First-principles data

| formula | symmetry | method | result |
|---|---|---|---|
| Hf4IrZn3 | Pmmm | DFT (PBEsol) | N(E) within ~0.4 eV of E$_{F}$ 0.552 states/eV per atom |
| rhombohedral SrMgBiI | R$\bar{3}$m | SCAN | average electron effective mass 0.35 m_0 |